compound & symmetry & case & theory & result \\
\hline
CrSn$_2$O$_6$ & #136 & -2.4% uniaxial strain along [110] & LAK & lowest photon energy hν with α ≥ 10 μm⁻¹ 1.480 eV; spectral reflectance at 589 nm 10.74 %; n(589 nm) 1.851; extinction coefficient at 589 nm 0.408; n(193 nm) 1.816; extinction coefficient at 193 nm 1.082 \\
Ag3AuSe2 & R32 & - & LDA & density of states within about 0.2 eV of the Fermi energy 0.066 states/eV per atom \\
Ni$_2$AgSn & #40 & at 4 GPa & r2SCAN+SOC & density of states within about 0.2 eV of the Fermi energy 0.593 states/eV per atom \\
Pt$_2$FePd & #44 & on the lattice of Pt2FeCo & PBEsol & density of states within about 0.2 eV of the Fermi energy 1.080 states/eV per atom; mean carrier speed at the Fermi energy 3.253 10⁵ m/s; spin polarization around the Fermi energy -13.43 %; largest atomic spin magnetic moment 2.950 Bohr magnetons \\